| Crystal | System | Theory | Remark | Orientationally averaged ε_∞ |
|---|---|---|---|---|
| ZrO2 in the tetragonal P42/nmc phase with 6.25% silicon substitution on the cation sublattice | film constrained in plane to the (111) net of the polar phase, biaxially strained by -2%, own lowest-energy orientation, alloy modeled by one Zr30Si2O64 SQS | r2SCAN+rVV10 | not checked against measurements | 4.96 |
| monoclinic (P21/c) ZrO2 with La on 6.25% of the cation sites and Mo on 3.12% of the cation sites | stress-free, one quasi-random Zr29La2MoO64 cell | DFT-r2SCAN | not checked against measurements | 4.90 |
| tetragonal (P42/nmc) ZrO2 with Er on 6.25% of the cation sites and compensating vacancies on 1.56% of the O sites | clamped to the polar phase's (001) plane at 0% biaxial strain, in its own lowest orientation, one quasi-random Zr30Er2O63 cell | DFT-r2SCAN | not checked against measurements | 4.98 |
| monoclinic (P21/c) ZrO2 with Dy on 6.25% of the cation sites and compensating vacancies on 1.56% of the O sites | stress-free, one quasi-random Zr30Dy2O63 cell | r2SCAN+rVV10 | not checked against measurements | 4.79 |
| polar orthorhombic (Pca21) ZrO2 with S on 3.12% of the anion sites | σ = 0, Zr32O62S2 supercell | DFT-HSE06 | not checked against measurements | 4.89 |
| gadolinium-doped tetragonal Hf0.5Zr0.5O2 (space group P42/nmc) with Gd on 6.25% of its cation sites and compensating vacancies on 1.56% of its O sites | film constrained in plane to the (111) net of the polar phase, biaxially strained by +3%, own lowest-energy orientation, alloy modeled by one Hf15Zr15Gd2O63 SQS | DFT-r2SCAN | not checked against measurements; the tetragonal cell is distorted, and is tetragonal only on average | 4.78 |
| monoclinic (P21/c) Hf0.5Zr0.5O2 with Al on 6.25% of the cation sites and compensating vacancies on 1.56% of the O sites | clamped to the polar phase's (111) plane at +1% biaxial strain, in its own lowest orientation, one quasi-random Hf15Zr15Al2O63 cell | DFT-r2SCAN | not checked against measurements; the monoclinic phase is strongly distorted | 4.59 |
| aluminum-doped tetragonal HfO2 (space group P42/nmc) with Al on 6.25% of its cation sites and compensating vacancies on 1.56% of its O sites | 0 GPa, Hf30Al2O63 quasirandom supercell, single configuration | DFT-r2SCAN | not checked against measurements; the tetragonal cell is distorted, and is tetragonal only on average | 4.60 |